The band of the C-C stretch of CH3 bonded to C (mixed with the wag of CH2 bonded to C and Si; one mode per cell) at the reacting site after the step N-H* + Si(nPr)(OMe)3 → N-Si(nPr)(OMe)2* + MeOH on NH$_{2}$/NH-terminated β-Si$_{3}$N$_{4}$(0001) (6.0 NH$_{2}$ nm⁻², 6.0 NH nm⁻²) (1.5 nm² surface cell) was studied in rev-vdW-DF2 (remark: such values missed their lab check in r2SCAN+rVV10; the product may have lower forms), where its harmonic frequency equals 1022 cm-1.
Within r2SCAN+rVV10, the band of the symmetric Mo-O stretch of O bonded to Mo and Rh (one mode per cell) at the reacting site after the step MoO2Cl2 → MoO2Cl* + Cl* on Rh(111) (clean) (1.0 nm² surface cell) (remark: such values missed their lab check in r2SCAN+rVV10; the product may have lower forms) is found to have a harmonic frequency of 822 cm-1.
The band of the antisymmetric deformation of CH3 bonded to Si (6 modes per cell) at the reacting site after the step O-H* + SiMe3(NMe2) → O-SiMe3* + HNMe2 on hydroxylated monoclinic ZrO2(001), with 7.5 bridging OH per nm² (1.1 nm² cell) was studied in DFT (PBEsol) (remark: such values missed their lab check in r2SCAN+rVV10; the product may have lower forms), where its intensity-weighted ⟨ν̃_harm⟩ equals 1390 cm-1.
The band of the torsion of OH bonded to Hf (one mode per cell) at the reacting site before the step Hf-O-H* + SiMe3(NMe2) → Hf-O-SiMe3* + HNMe2 (earlier: HfCl4 binds at O-H and loses Cl as HCl, then H2O replaces the grafted group's Cl with OH, releasing HCl (three times)) on α-cristobalite SiO2(101) with 4.9 single silanols per nm² (1.6 nm² cell) was studied in DFT (PBEsol) (remark: such values missed their lab check in r2SCAN+rVV10; less sure, as it couples to atoms that were held), where its harmonic frequency equals 439 cm-1.
A loss peak (mostly the umbrella of CH3 bonded to Si) in the infrared difference spectrum (after less before, reacting groups only, field normal to the surface, 20 cm-1 line width) of the step Cl* + SiMe3* → SiMe3Cl (earlier: SiMe3Cl dissociates at its bond to Cl) on Mo(110) (clean) (1.1 nm² surface cell) was studied in r2SCAN+rVV10 (remark: such values missed their lab check in r2SCAN+rVV10; the product may have lower forms), where its harmonic frequency equals 1240 cm-1.
The vacancy-F pair (v$_{Ca}$–F$_{i}$) in fluorite CaF$_{2}$ (charge -1, C3v symmetry, local vibrational mode: the only one, mainly a stretch of F-F) was studied in HSE06 at r2SCAN's lattice (remark: the structure may be metastable in r2SCAN), where its harmonic vibrational frequency equals 1080 cm-1.
Within DFT (r2SCAN), the Ca-F pair (Ca$_{Ga}$–F$_{i}$) in alpha-GaN (charge -2, Cs symmetry, local vibrational mode: the 4th highest of 8 found about its light atoms, mostly of atoms other than the defect's F, in a phonon gap) (remark: its lab check passed, but had no case like this; further local modes may be missing) is found to have a harmonic vibrational frequency of 511 cm-1.
The band of the C-H stretch of CH3 bonded to Si and W (mixed with the antisymmetric C-H stretch of CH3 bonded to N; the higher in wavenumber of 2 such; 2 modes per cell) at the reacting site after the step SiMe3(NMe2) → SiMe3* + NMe2* on bare W(110) (1.1 nm² cell) was studied in rev-vdW-DF2 (remark: such values missed their lab check in r2SCAN+rVV10; the product may have lower forms), where its intensity-weighted ⟨ν̃_harm⟩ equals 2937 cm-1.
The band of the bend of OH bonded to Si (mixed with the Si-O stretch of OH bonded to Si; one mode per cell) at the reacting site after the step H2O(g) → OH* + H* (at the two atoms of one dimer (bare Si and bare Si)) on clean, 2×1-reconstructed (001) face of silicon (2.4 nm² surface cell) was studied in rev-vdW-DF2 (remark: the product may have lower forms), where its harmonic frequency equals 773 cm-1.
Within DFT (PBEsol), the band of the symmetric Mo-O stretch of O bonded to Hf and Mo (mixed with the bend of OH bonded to two Hf; 2 modes per cell) at the reacting site after the step O-H* + MoO2Cl2 → O-MoO2Cl* + HCl on a-HfO$_{2}$ surface at a coverage of 6.7 OH/nm² (1.2 nm² surface cell) (remark: such values missed their lab check in r2SCAN+rVV10; one small patch, and a learned potential made the glass; the product may have lower forms) is found to have an intensity-weighted ⟨ν̃_harm⟩ of 870 cm-1.
Within DFT (PBEsol), the band of the torsion of CH3 bonded to N (the lower in wavenumber of 2 such; 2 modes per cell) at the reacting site after the step Ta(NMe2)5 → Ta(NMe2)4* + NMe2* on bare Ru(0001) (1.0 nm² cell) (remark: such values missed their lab check in r2SCAN+rVV10; another conformer than in r2SCAN+rVV10; the product may have lower forms) is found to have an intensity-weighted ⟨ν̃_harm⟩ of 290 cm-1.
The Al-F pair (Al$_{Ge}$–F$_{i}$) in diamond-cubic Ge (space group Fd$\bar{3}$m) (at the measured lattice, charge -2, C3v symmetry, local vibrational mode: the 2nd highest of 2, 2-fold degenerate) was studied in DFT (r2SCAN), where its harmonic vibrational frequency equals 393 cm-1 and its vibrational wavenumber in the harmonic approximation using a cell with 64 sites and a single k point equals 395 cm-1.
Within RPBE at r2SCAN's lattice, the Li-Si pair (LiZn–SiZn) in wurtzite ZnO (space group P6$_{3}$mc) (charge +1, Cs symmetry, local vibrational mode: the highest of 8 found about its light atoms, mainly a stretch of O-Si) (remark: its lab check passed, but had no case like this; further local modes may be missing) is found to have a harmonic vibrational frequency of 860 cm-1.
Within HSE06 at r2SCAN's lattice, substitutional Si on the Hf site (SiHf) in ordered Hf$_{0.5}$Zr$_{0.5}$O$_{2}$ (space group Pc) (polar orthorhombic phase, Hf and Zr in alternate (001) planes, charge -1, C1 symmetry, local vibrational mode: the only one, mainly a stretch of O-Si) (remark: its lab check passed, but had no case like this) is found to have a harmonic vibrational frequency of 845 cm-1.
Within HSE06 at r2SCAN's lattice, Hf on La's site next to interstitial O in hexagonal La2O3 (space group P-3m1) (charge +1, at a 6-fold site of O, C1 symmetry, local vibrational mode: the only one found about its light atoms, mainly a stretch of O-O) (remark: its lab check passed, but had no case like this) is found to have a harmonic vibrational frequency of 1005 cm-1.
The band of the C-C stretch of CH bonded to two C (mixed with the bend of CH bonded to two C and Co; the 4th highest in wavenumber of 4 such; one mode per cell) at the reacting site after the step aniline → NHPh* + H* (aniline dissociates at a bond to H) on bare Co(0001) (0.8 nm² cell) was studied in rev-vdW-DF2 (remark: such values missed their lab check in r2SCAN+rVV10; the product may have lower forms), where its harmonic frequency equals 914 cm-1.